{"formula": "Na2YInO4", "sg": "P2/m", "xc": "r²SCAN", "remark": "doubtful", "directional harmonic mean hole mass ⟨1/m_h*⟩⁻¹ [m_0]": 1.403}
{"formula": "Mg2GeSiAs4", "sg": "I-4", "xc": "LDA", "mean atomic volume [Å³/atom]": 23.4}
{"formula": "MoGaO4F", "sg": "P4/nmm", "xc": "SevenNet-0 (machine-learned potential)", "Hill-averaged shear modulus G_H [GPa]": 25.14, "Hill-averaged Young's modulus [GPa]": 65.07, "elastic constant C11 [GPa]": 164.4, "elastic constant C12 [GPa]": 74.39, "elastic constant C13 [GPa]": 48.73, "elastic constant C33 [GPa]": 32.13}
{"formula": "AgAsSe2", "sg": "R3m", "xc": "HSE", "ρ_calc [g/cm3]": 6.532, "mean NN distance [Å]": 2.737, "unit-cell parameter a [Å]": 3.826, "lattice parameter c [Å]": 20.50, "mean Ag-site bond distance (CN = 6) [Å]": 2.899}
{"formula": "Hg4STe3", "sg": "Amm2", "case": "on the lattice of Cd4STe3", "xc": "r²SCAN", "mean NN distance [Å]": 2.696, "mean Hg-site bond distance (CN = 4) [Å]": 2.770}
{"formula": "InPd3", "sg": "Pm-3m", "xc": "r²SCAN+SOC", "density of states N(E) averaged over approximately E_F ± 0.2 eV [states/eV per atom]": 0.740, "average band velocity magnitude at E_F [10⁵ m/s]": 3.704}
{"formula": "Au2In2SnSb", "sg": "R3m", "xc": "PET-OMAD-S (machine-learned potential)", "bulk modulus [GPa]": 69}
{"formula": "yttrium hafnate (Y2Hf2O7)", "sg": "C2/m", "xc": "r²SCAN+D3(BJ)-ATM", "heat of formation [eV atom⁻¹]": -3.77}
{"formula": "GaInPAs", "sg": "P3m1", "xc": "PET-OMAD-S (machine-learned potential)", "mean atomic volume [Å³/atom]": 24.1}
{"formula": "SnHfSe2Te2", "sg": "P3m1", "xc": "LDA", "heat of formation [eV atom⁻¹]": -0.62}
{"formula": "L12 SnPd3", "case": "biaxial ε_∥ = +2%, (110) plane", "xc": "HISS", "calculated band-gap energy [eV]": 0.00}
{"formula": "AlBN2", "sg": "P-4m2", "case": "biaxial ε_∥ = +2%, (001) plane", "xc": "GGA-PBEsol", "elastic strain energy [meV atom⁻¹]": 9.581, "half-trace of the in-plane stress tensor (compression negative) [GPa]": 9.491}
{"formula": "Mg2STe", "sg": "P3m1", "xc": "HSE", "calculated smallest direct gap [eV]": 2.296}
{"formula": "caesium hexafluoroosmate(V) (CsOsF6)", "sg": "R-3", "xc": "MS0", "net magnetic moment μ [μ_B/atom]": 0.38}
{"formula": "Zn2HgCdTe4", "sg": "I-4", "xc": "HSE", "calculated smallest direct gap [eV]": 1.331}
{"formula": "AlSc5N6", "sg": "P-3m1", "xc": "LDA", "remark": "doubtful: it includes the strain energy of another functional's geometry", "heat of formation [eV atom⁻¹]": -2.19}